At the r²SCAN+rVV10 shifted to the HSE06 gap level, Ba2GeTe4 (Ama2, #40) shows a n (E ∥ a, λ = 589 nm) of 3.28, a refractive index along the b axis at 589 nm of 3.15 and a refractive index n in the crystallographic c direction at λ = 589 nm of 3.32.